Simulation summary

SrCoTaO5 [C2/c] / HSE / highest Co on-site moment magnitude within atom-centered spheres 2.93 μ_B / highest O on-site moment magnitude within atom-centered spheres 0.17 μ_B
Pt5Sb [Cmmm] / r²SCAN / 44 component of the elastic stiffness tensor in Voigt notation 24.3 GPa / 55 component of the elastic stiffness tensor in Voigt notation 50.6 GPa / 66 component of the elastic stiffness tensor in Voigt notation 73.3 GPa
HgMn(SCN)4 [I-4] / r²SCAN / mercury 5d occupation number per atom 10 / VBM-referenced center of mass of the occupied Hg 5d partial DOS -6.12 eV / manganese 3d occupation number per atom 5.2 / VBM-referenced center of mass of the occupied Mn 3d partial DOS -1.62 eV / carbon 2p occupation number per atom 2.1 / VBM-referenced center of mass of the occupied C 2p partial DOS -4.33 eV
Y2In [P-62m] / r²SCAN / partial DOS of Y 4d states at EF per eV and Y atom 0.75 / partial DOS of In 5s states at EF per eV and In atom 0.011 / partial DOS of In 5p states at EF per eV and In atom 0.30